DFT results

Formula  Symmetry  Theory  Effective mass of electrons [mₑ]
thallic chloride (TlCl<sub>3</sub>)  C2/m, No. 12  r2SCAN+rVV10  0.58
K3Mg2NiF9  P-3m1  r2SCAN+U  27.00
half-Heusler ZrCoBi  -  r²SCAN  1.40
Cs2SiCl6  Fm-3m  r2SCAN+rVV10  0.64
Cu3SiO4  I-42m  HSE  2.40
CeS<sub>2</sub>Cl<sub>5</sub>  P1, No. 1  r2SCAN+rVV10  2.50
rubidium cyanamide (Rb<sub>2</sub>CN<sub>2</sub>)  C2/m, No. 12  r²SCAN  0.61
Ag<sub>2</sub>V<sub>3</sub>PoS<sub>6</sub>  P-62m, No. 189  r²SCAN  1.10
Tl<sub>2</sub>HfI<sub>2</sub>Cl<sub>4</sub>  C2/m, No. 12  r2SCAN+rVV10  2.00
Rb<sub>2</sub>HfBr<sub>5</sub>F  I4mm, No. 107  r2SCAN+rVV10  1.50
Np(HPO<sub>3</sub>)<sub>2</sub>  C2/m, No. 12  r2SCAN+rVV10  9.90
Hf2(CN2)N2  P-3m1  r²SCAN  0.90
Tl<sub>2</sub>Ca<sub>4</sub>O<sub>6</sub>(CO<sub>3</sub>)  Imm2, No. 44  r²SCAN  0.60
ZrSe<sub>2</sub>Cl<sub>12</sub>  Fdd2, No. 43  r2SCAN+rVV10  12.00
thulium stannate (Tm<sub>2</sub>Sn<sub>2</sub>O<sub>7</sub>)  Fd-3m, No. 227  r²SCAN  0.36
Rb<sub>2</sub>NaAlH<sub>6</sub>  Fm-3m, No. 225  r²SCAN  0.40
Ca<sub>3</sub>BiSb  Pmmn, No. 59  r2SCAN+rVV10  0.73
Rb2ZrS3  Cmcm  r2SCAN+rVV10  0.82
VO(SeO4)  C2/c  r²SCAN  1.60
Cs(H<sub>2</sub>SeO<sub>3</sub>)(HSeO<sub>3</sub>)  P1, No. 1  r²SCAN  3.00
zirconium(IV) selenide (ZrSe<sub>2</sub>)  P-6m2, No. 187  r2SCAN+rVV10  2.30
Nd<sub>3</sub>NS<sub>3</sub>  Pnma, No. 62  r²SCAN  0.56
La<sub>3</sub>GeS<sub>6</sub>  Cmc2<sub>1</sub>, No. 36  r2SCAN+rVV10  1.40
Sr<sub>3</sub>Ga<sub>2</sub>N<sub>4</sub>  C2/c, No. 15  r²SCAN  0.26
Ag3Sc3ZrSe8  R-3m  r²SCAN  1.00
Ca2CuCoN2  Pmmm  r²SCAN  0.36
Mg2In3CrS8  R-3m  r²SCAN  1.50
CsNaHfF6  P-31c  r²SCAN  0.59
ordered W<sub>0.25</sub>Mo<sub>0.75</sub>Se<sub>0.5</sub>S<sub>1.5</sub>  P3m1, No. 156  r2SCAN+rVV10  0.68
C<sub>18</sub>H<sub>20</sub>CuN<sub>4</sub>O<sub>6</sub>  P-1, No. 2  r2SCAN+rVV10  24.00
Ba4CaH10  R-3m  r²SCAN  0.59
LuBiCd2O6  R-3  r²SCAN  0.24